DFT results

Crystal & Symmetry & Functional & Theoretical monolayer Eg,dir − Eg [eV] & Isolated-layer ionization energy IE (work function if metallic) [eV] & Work function difference ΔΦ between the two faces of a free-standing layer [eV] & Theoretical band gap shift of the free-standing single layer relative to the bulk [eV] & Isolated-layer net areal moment density m/A [μB per nm²] \\
\hline
Mg2OF2 & P-3m1 & r2SCAN+rVV10 & 0.00 & 8.20 & 0.00 & 0.38 & 0 \\